Simulation summary

Q: What does hybrid DFT (HSE06) give for Pt4Ge4Te3S [R3] (remark: doubtful: it includes the strain energy of another functional's geometry)?
A: The energy of mixing ΔE_mix (reference states: PtGeTe and PtGeS, both in space group P213) is 47.31 meV atom⁻¹.